Calculated properties

According to DFT (PBEsol), Ba3CdF8 (Pm) has a unit-cell parameter a of 6.614 Å, a b of 3.978 Å, a cell length c of 7.526 Å, a ρ of 5.683 g/cm^3, an average nearest-neighbor distance of 2.431 Å and a conventional unit cell angle β of 93.57 deg.